First-principles data

SiC (P63mc), Ti on Si's site at the Si core of the basal 90° Shockley partial, 4H polytype, Burgers vector 1/3⟨1-100⟩, line along ⟨11-20⟩, glide plane (0001), core structure: glide set, with the single-period reconstruction, one defect per 12.3 Å of line by r²SCAN -> Ti nearest-neighbour distance at the dislocation core (q = 0) 2.02 Å, net atomic charge of Ti at the dislocation core from Löwdin population analysis, charge state 0 1.20 e, separation between the most favourable binding site and the centre of the dislocation core in charge state 0 2.4 Å, ΔV/V (Voronoi) of its most favorable site in the clean core (q = 0) 6.2 %
Si (Fd-3m), Ti on an interstitial site at the Shockley partial with a 30° angle between Burgers vector and dislocation line, Burgers vector 1/6⟨112⟩, line along ⟨110⟩, glide plane (111), core structure: glide set, with its core atoms paired along the line, one defect per 15.4 Å of line by r²SCAN -> nearest-neighbor distance of Ti in bulk, q = +1 2.47 Å, Löwdin partial charge of Ti in the bulk for the +1 charge state 0.51 e, Hirshfeld-projected atomic moment of titanium in the bulk for defect charge +1 1.41 μ_B
GaN (P6_3mc), Ti substituting for Ga at an a-type threading edge dislocation (TED), Burgers vector 1/3⟨11-20⟩, line along [0001], glide plane (1-100), core structure: 5/7 ring, one defect per 10.4 Å of line by r²SCAN -> Ti nearest-neighbour distance at the dislocation core (q = +1) 1.78 Å, net atomic charge of Ti at the dislocation core from Löwdin population analysis, charge state +1 1.28 e, separation between the most favourable binding site and the centre of the dislocation core in charge state +1 2.7 Å, ΔV/V (Voronoi) of its most favorable site in the clean core (q = +1) 4.9 %
Mo (Im-3m), substitutional Ti on the Mo site at the 1/2⟨111⟩ screw dislocation, b = 1/2⟨111⟩, line direction ⟨111⟩, defect spacing of 8.1 Å along the line by GGA-PBEsol -> nearest-neighbor distance of Ti in the bulk 2.72 Å, Löwdin atomic charge on Ti (bulk) 0.28 e
Cu (Fm-3m), substitutional Ti (Cu site) at the 1/2⟨110⟩ dislocation of edge character, 1/2⟨110⟩(111) slip system, dislocation line along ⟨112⟩, one defect every 8.7 Å along the dislocation by GGA-PBEsol -> nearest-neighbor distance of Ti at the dislocation core 2.5 Å, Löwdin charge on Ti at the dislocation core -0.07 e, separation between the most favourable binding site and the centre of the dislocation core 4.3 Å, ΔV/V (Voronoi) of its most favorable site in the clean core 5.9 %
Ta (Im-3m), substitutional Ti on the Ta site at the 1/2⟨111⟩ screw dislocation, b = 1/2⟨111⟩, line direction ⟨111⟩, defect spacing of 8.5 Å along the line by GGA-PBEsol -> nearest-neighbor distance of Ti in the bulk 2.84 Å, Löwdin atomic charge on Ti (bulk) 0.39 e
Ir (Fm-3m), Ti on Ir's site at the 1/2⟨110⟩ edge dislocation, Burgers vector 1/2⟨110⟩, line along ⟨112⟩, glide plane (111), one defect per 9.4 Å of line by GGA-PBEsol -> nearest-neighbor distance of Ti in the bulk 2.69 Å, Löwdin atomic charge on Ti (bulk) 0.27 e
Al (Fm-3m), substitutional Ti (Al site) at the 1/2⟨110⟩ dislocation of edge character, 1/2⟨110⟩(111) slip system, dislocation line along ⟨112⟩, one defect every 9.8 Å along the dislocation by GGA-PBEsol -> nearest-neighbor distance of Ti in the bulk 2.81 Å, Löwdin atomic charge on Ti (bulk) 0.49 e